Simulation summary

nickel monoaluminide (R-3m) by r2SCAN → Debye temperature derived from elastic moduli 500.4 K
intermetallic TaMoIrRh (Pmmm) by HSE06 → Debye temperature derived from elastic moduli 393.8 K
Pb7Se3Te4 (R-3m), R-3m ordering, 43% unlike pairs by MACE-MPA-0 (machine-learned potential) → Debye temperature derived from elastic moduli 169.9 K
intermetallic Ru7Co (Fm-3m) by r2SCAN (remark: doubtful) → Debye temperature derived from elastic moduli 570.4 K
Be2Sn2P3As (C2) by PBEsol → Debye temperature derived from elastic moduli 406.0 K, harmonic average of the effective mass of holes over crystal directions 0.207 mₑ
intermetallic MgNi2 (Pnma) by PBEsol → Debye temperature derived from elastic moduli 439.5 K
Ga4AlB3P8 (Pmm2) by PET-OMat-S (machine-learned potential) → Debye temperature derived from elastic moduli 542.2 K
lutetium carbide (Lu2C) (R-3m), in the unit cell of Y2C by HSE06 → Debye temperature derived from elastic moduli 246.2 K
CuInSbS4 (Imma) by r2SCAN → Debye temperature derived from elastic moduli 303.2 K
GaIn3P2Sb2 (Amm2) by PBEsol → Debye temperature derived from elastic moduli 244.2 K
intermetallic HfPdNiAl (P-6m2) by SevenNet-0 (machine-learned potential) → Debye temperature derived from elastic moduli 271.3 K
SrCaCuO2F2 (Cmcm), in the unit cell of SrPbCuO2F2 by PBEsol → Debye temperature derived from elastic moduli 412.9 K
intermetallic Nb8Rh (Fmmm) by r2SCAN → Debye temperature derived from elastic moduli 314.3 K
calcium titanium chloride (CaTiCl6) (R-3) by LDA → Debye temperature derived from elastic moduli 275.7 K
B2AsSb (R3m) by PBEsol → Debye temperature derived from elastic moduli 547.8 K
calcium silicon nitride (I-42d) by PBEsol → Debye temperature derived from elastic moduli 700.3 K